{"compound": "AgIn3P2Se2", "space_group": "P-4m2", "method": "DFT (r2SCAN)", "explicit (electron-phonon) part of the temperature derivative of the energy gap at 300 K [meV/K]": 0.04, "constant-volume zero-point band-gap renormalisation [meV]": -32, "constant-volume vibrational band-gap renormalisation at 300 K [meV]": -7}
{"compound": "Nb2PdS5", "space_group": "C2/m", "method": "r2SCAN + spin-orbit coupling", "remark": "The undoped crystal's own electrons and holes change the coefficient by 10 μV/K or more up to 10²¹ per cm³ at 300 K, up to 10²¹ at 600 K and up to 10²¹ at 900 K, and the second set's often at heavier doping and lower temperature too. Those values, of which some even have their sign reversed, hang on the overlap, and on giving electrons and holes the same relaxation time. r2SCAN can close a real gap. HSE06 gives these bands no gap", "intrinsic thermopower at 300 K [μV K⁻¹]": 9, "intrinsic thermopower at 600 K [μV K⁻¹]": -9, "intrinsic thermopower at 900 K [μV K⁻¹]": -19}
{"compound": "NdY3S6", "space_group": "P21/m", "system": "at 600 K", "method": "DFT (r2SCAN)", "lattice contribution to the thermal conductivity parallel to a [W m⁻¹ K⁻¹]": 1.3, "κ_lat (b axis) [W m⁻¹ K⁻¹]": 2.3, "LTC along the c-axis [W m⁻¹ K⁻¹]": 1.7}
{"compound": "ZnAs2O4", "space_group": "P21/c", "method": "r2SCAN+rVV10", "computed electronic band gap [eV]": 3.95}
{"compound": "AgCuVO4", "space_group": "Pnma", "system": "at 300 K", "method": "DFT (r2SCAN)", "percentage ratio of third-order to harmonic forces under classical thermal sampling": 17, "4ph percentage of the scattering rate of heat-carrying modes": 21, "100 × κC/(κP + κC)": 26}
{"compound": "Zn2PdO4", "space_group": "Imma, No. 74", "method": "HSE06 + spin-orbit coupling", "intrinsic Seebeck coefficient along the a axis at 900 K [μV K⁻¹]": -101, "Seebeck tensor component Sbb at 900 K without doping [μV K⁻¹]": -786, "Seebeck coefficient along c at zero doping and T = 900 K [μV K⁻¹]": -651}
{"compound": "SnNbF6", "space_group": "C2/m, No. 12", "method": "r2SCAN and HSE06", "band center of the strongest IR absorption [cm⁻¹]": 447, "integrated intensity of the strongest infrared absorption band [km/mol]": 1244, "total integrated IR intensity [km/mol]": 4556, "highest polar LO phonon frequency [cm⁻¹]": 624}
{"compound": "YMn2O5", "space_group": "Pbam", "method": "r2SCAN+U and HSE06", "ion-clamped dielectric constant": 5.26, "lattice contribution to the static dielectric constant": 8.24, "refractive index n": 2.29, "birefringence": 0.304, "below-gap reflectance": 0.154, "electronic polarizability [Å³ per formula unit]": 12.3}